DFT results

At the DFT (r2SCAN) level, potassium metaarsenate (space group R-3) shows a formation energy of -1.66 eV/atom. At the DFT (r2SCAN) level, CsPbO(CO3) (space group Pm) shows a formation energy of -1.49 eV/atom. At the hybrid DFT (HSE06) level, Na2LiAsS4 (space group I-42m) shows a formation energy of -0.82 eV/atom. According to DFT (LDA), the lanthanum aluminum germanide La2AlGe2 (space group Cmcm) has a formation energy of -0.76 eV/atom. According to DFT (r2SCAN), YScFe4B4 (space group P4/mmm) has a formation energy of -0.41 eV/atom. At the r²SCAN+U level, RbV2F6 (space group Fm-3m) shows a formation energy of -3.12 eV/atom. At the DFT (r2SCAN) level, intermetallic ScRhAl (space group P-62m) shows a formation energy of -0.93 eV/atom. According to r²SCAN+rVV10, the manganese protactinium oxide MnPa2O6 (space group Immm) has a formation energy of -3.50 eV/atom. At the r²SCAN+rVV10 level, the manganese copper arsenide Mn3Cu4As3 (space group Cmcm) shows a formation energy of -0.23 eV/atom. According to r²SCAN+U, V4OF6 (space group P4/mmm) has a formation energy of -2.49 eV/atom. At the DFT (r2SCAN) level, the lutetium iridium boride LuIr3B (space group Pm-3m) shows a formation energy of -0.72 eV/atom. According to DFT (r2SCAN), the strontium europium silicide SrEuSi4 (space group I-4m2) has a formation energy of -0.49 eV/atom.